Computed values

orthorhombic BaAu₂P₄(001)/cubic zirconia(110) / r2SCAN+rVV10 / work of separation (WoS): 1.12 J/m2 / shortest interatomic distance across the interface: 1.57 Å / interface dipole Δ: 1.59 eV
hexagonal niobium nitride (10-12) on top of defect chalcopyrite zinc aluminum telluride (100) / r2SCAN+rVV10 with HSE06 band edges (remark: this method failed a lab check: a barrier's change between two metals on one substrate) / n-type SBH: 1.41 eV / p-type SBH: 0.785 eV
B1 terbium monotelluride (100)/fcc copper(100), lattice match 3 / r2SCAN+rVV10 / work of separation (WoS): 1.84 J/m2 / shortest interatomic distance across the interface: 2.61 Å / work function difference (film minus the substrate): -1.61 eV
palmierite-type strontium orthovanadate (0001) covered by cubic aluminum arsenide (110) / r2SCAN+rVV10 with HSE06 band edges / valence band discontinuity ΔEv (positive if higher in the film): 2.80 eV / conduction band discontinuity ΔEc (positive if higher in the film): -0.452 eV
cubic rubidium hydride (100)/tetragonal K₂HgO₂(001), lattice match 2 / r2SCAN+rVV10 / work of separation (WoS): 0.185 J/m2 / shortest interatomic distance across the interface: 2.92 Å / interface dipole Δ: 0.303 eV
cubic aluminum phosphide (110) covered by tetragonal InGaSb₂(100) [zincblende (110)] / r2SCAN+rVV10 with HSE06 band edges / valence band discontinuity ΔEv (positive if higher in the film): 1.20 eV / conduction band discontinuity ΔEc (positive if higher in the film): -0.955 eV
body-centered cubic vanadium(110) on top of hexagonal molybdenum diselenide (0001) / r2SCAN+rVV10 with HSE06 band edges (remark: this method failed a lab check: a barrier's change between two metals on one substrate) / n-type SBH: 0.660 eV / p-type SBH: 0.742 eV
cubic silicon(110) covered by orthorhombic calcium sulfate (001), lattice match 2 / r2SCAN+rVV10 with HSE06 band edges / valence band discontinuity ΔEv (positive if higher in the film): -4.01 eV / conduction band discontinuity ΔEc (positive if higher in the film): 3.09 eV